DFT results

Ir(111)-(2×2) with 0.25 ML of O in fcc sites, F atom (in C2F3O2; bonded to C; one of 3 alike) of reacted CF3COOH (split into C2F3O2 (on Ir) and H (on O)), coverage 0.98 per nm² | r2SCAN on r2SCAN+rVV10 geometries (remark: other products may be lower) | ground-state Bader charge of F: -0.65 e | final-state Bader charge of F, including the core-hole charge: 0.06 e | Bader electrons gained by the adsorbate upon core-hole creation (overestimates the charge transfer): 0.48
gaseous GaOF, name: fluorooxogallium | r2SCAN-D4//ωB97X-D3(BJ) (remark: not checked against measurements) | vertical IP: 10.79 eV | adiabatic IP: 10.56 eV | VEA: 0.98 eV | adiabatic electron affinity E_ea: 1.81 eV | vertical detachment energy of the anion: 2.79 eV
RuAl (ruthenium monoaluminide) (space group Pm3̄m, #221), under a constant hydrostatic pressure of 4 GPa, in tension along [111], other stresses relaxed, stress and strain counted from the hydrostatic state | RPBE (remark: not checked against measurements; in r2SCAN an instability sets in before the peak) | theoretical tensile strength, taken at the first true-stress peak: 22.9 GPa | engineering strain at the peak of the tensile stress–strain curve: 17.5 %
the gas-phase ion-pair formation e⁻ + Ir(N2) → Ir⁻ + N2⁺ + e⁻ | CCSD(T)//ωB97X-D3(BJ) (remark: not checked against measurements) | E_th (thermochemical, 0 K): 14.81 eV